MgCdZn2S4 (magnesium cadmium zinc sulfide) (space group Pm), +1.5% biaxial strain in the (001) plane
functional: DFT (PBE)
distance from Cd to its farthest first-shell neighbor: 2.564 Å
strain component in the direction normal to (001): -1.171 %

PbCd5S2Se4 (space group Cm), +0.75% uniaxial strain along [010]
functional: DFT (r2SCAN)
distance from Cd to its farthest first-shell neighbor: 2.706 Å
⟨ε_⊥⟩: -0.217 %

PbCdS2O6 (space group Pm)
functional: DFT (PBEsol)
distance from Cd to its farthest first-shell neighbor: 2.467 Å

Ni3Cd3Te4 (nickel cadmium telluride) (space group Pm), -0.8% biaxial strain in the (010) plane
functional: DFT (PBEsol)
distance from Cd to its farthest first-shell neighbor: 3.530 Å
strain component in the direction normal to (010): 0.589 %